According to HSE06 ΔSCF on r2SCAN geometries, a pair made of an oxygen monovacancy and a hydrogen interstitial in zircon (ZrSiO$_{4}$) (charge +1, atom: Si with 1 H at 1.52 Å and 3 O at 1.61 Å, 1.5 Å from the defect) (remark: such values missed their lab check; the H fills the vacancy; the frozen core may make Si's shifts 10 to 20% too large) has a core-level Si 2p binding-energy shift (relative to the perfect crystal) of 0.44 eV.

According to r2SCAN on HSE06 geometries, a substitutional silver impurity at the silicon site in 3C-silicon carbide (F-43m, No. 216) (3C polytype, charge +1, spin 1, about C3v symmetry, nucleus: C with 3 Si at 1.88 Å and 1 Ag at 2.13 Å, 3.45 Å from the atom with the most spin) (remark: in a test radical the isotropic part was over 25% off the all-electron value) has an isotropic ¹³C hyperfine coupling a of -0.36 MHz and an axial ¹³C hyperfine coupling b (A∥ = a + 2b) of -2.08 MHz.